Q: What does PBE give for the Mn-Co-Sn compound Mn4Co5Sn (R-3m)?
A: The largest atomic magnetic moment is 2.93 μ_B, the μ_0M is 1.61 T, the unsigned degree of spin polarisation at E_F is 100 % and the magnetic energy difference ΔE = E_other − E_FM (lowest-energy other order) is 97 meV per magnetic atom.

Q: What does r2SCAN+U give for La2TiVO6 (P21/c)?
A: The largest atomic magnetic moment is 2.04 μ_B, the μ_0M is 0.00 T and the magnetic energy difference ΔE = E_other − E_FM (lowest-energy other order) is -18 meV per magnetic atom.

Q: What does HSE06 give for Li2NiFeO4 (lithium nickel iron oxide) (P2/m)?
A: The largest atomic magnetic moment is 4.00 μ_B, the μ_0M is 0.00 T and the magnetic energy difference ΔE = E_other − E_FM (lowest-energy other order) is -1 meV per magnetic atom.

Q: What does r²SCAN give for LiRuSe2 (lithium ruthenium selenide) (Cm)?
A: The largest atomic magnetic moment is 0.68 μ_B, the μ_0M is 0.00 T and the unsigned degree of spin polarisation at E_F is 0.0 %.